Q: What does PET-MAD-S 1.6 (machine-learned potential) give for Ti2GaC (R-3m, rhombohedral)?
A: The ΔHf is -0.9 eV/atom.

Q: What does HISS give for Sc4SiPS2 (1 0 0) (I-4m2, tetragonal) (d_slab = 5.2 Å) (remark: doubtful: it includes the strain energy of another functional's geometry)?
A: The surface energy σ is 0.8 J/m².

Task: estimate the r2SCAN+SOC result for N substituting for O (site 1 of 2) in CsK2YbP2O8 (P-3m1) (1 in 16) (remark: 4f levels left out; 4f moments left out).
Answer: total spin moment per cell 1.001 μB, maximum local spin moment 0.566 μB and maximum magnitude of the site-projected orbital moment 0.037 μB

Task: estimate the PBEsol result for Ti2Rh6B (Fm-3m, cubic).
Answer: volume per atom 13 Å³/atom